First-principles data

According to HSE06+D3(BJ), substitutional oxygen on the sulfur site (site 1 of 3) in Pt<sub>3</sub>TeS<sub>3</sub>Se<sub>2</sub> in P3m1 (1 in 12) has a density of states within about 0.4 eV of the Fermi level of 0.144 states/eV per atom.